First-principles data

NaCO3 (#167)
functional: MS2
E<sub>form</sub>: -1.34 eV atom⁻¹

Pb<sub>2</sub>Se<sub>3</sub>Sn<sub>2</sub>Te (Cm)
functional: vdW-DF2
remark: doubtful
electron band mass: 0.19 mₑ

zinc-blende strontium oxide (F-43m)
functional: HSE06
calculated bandgap energy: 3.72 eV
experiment: SrO (phase not stated): band gap 5.7 eV (indirect, approximate)

MoReS<sub>6</sub>Ti (Cm)
functional: r2SCAN+D3(BJ)
remark: without LO-TO splitting
highest-frequency Γ mode without LO–TO splitting: 431 cm⁻¹

Cl<sub>4</sub>MgNaRb (I4mm)
functional: PBEsol
E<sub>form</sub>: -1.88 eV atom⁻¹

cubic Ba<sub>2</sub>BiO<sub>6</sub>Ta (Fm-3m)
functional: r2SCAN+rVV10
volume: 15.8 A^3/atom

L10 AgPd, 1 + 1 superlattice
functional: r2SCAN
D(E) averaged from about 0.4 eV below to about 0.4 eV above E<sub>F</sub>: 0.479 states/eV per atom
Drude ħω_p (rms average over x, y and z): 6.889 eV
ab-plane unscreened plasma frequency: 7.099 eV
intraband plasma frequency ω<sub>p</sub> (E ∥ c): 6.446 eV
orientationally averaged ρλ figure of merit: 9.724 10⁻¹⁶ Ω m²
in-plane ρ<sub>0</sub> × λ (⊥ c): 8.725 10⁻¹⁶ Ω m²

SrCaZn (P4/nmm)
functional: WC
D(E) averaged from about 0.2 eV below to about 0.2 eV above E<sub>F</sub>: 1.212 states/eV per atom

perovskite bismuth indate (Pna2<sub>1</sub>), +2.4% biaxial strain in the (001) plane
functional: r2SCAN
energy relative to the unstrained structure: 9.352 meV per atom
average in-plane normal stress (+ tensile, − compressive): 4.430 GPa

CdMg<sub>4</sub>O<sub>6</sub>Zn (P-3m1), -0.8% uniaxial strain along [0001]
functional: M06-HF
calculated bandgap energy: 11.72 eV

CuCNS (P63mc), +1% biaxial strain in the (10-10) plane, other dimensions held
functional: PBEsol
energy relative to the unstrained structure: 1.905 meV per atom
average in-plane normal stress (+ tensile, − compressive): 1.797 GPa

Be<sub>2</sub>BiGe<sub>2</sub>P<sub>3</sub> (C2)
functional: PBEsol
remark: doubtful: the gap is so narrow that the bands may be crossed or inverted
calculated bandgap energy: 0.06 eV